Compound & Symmetry & System & Theory & ¹³C Fermi contact term a [MHz] & Anisotropic ¹³C HFC A_aniso (A∥ = A_iso + 2A_aniso) [MHz] & net spin within the atom's Voronoi cell [electrons] \\
\hline
4H-SiC & No. 186 & silicon-site vanadium complexed with carbon-site sulfur, 4H polytype, charge +2, spin 1/2, on the quasi-cubic site of C and the quasi-cubic site of Si, about Cs symmetry, nucleus: C with 4 Si at 1.86 to 1.89 Å, 4.01 Å from the atom with the most spin, mean of 2 alike & PBEsol on HSE06 geometries & 10.2 & 1.21 & 0.011 \\
C & Fd-3m & Os on C's site, charge -1, spin 1/2, about C3v symmetry, nucleus: C with 4 C at 1.54 to 1.56 Å, 3.08 Å from the atom with the most spin, mean of 3 alike & DD-PBE0 on HSE06 geometries & 13.8 & 0.53 & 0.006 \\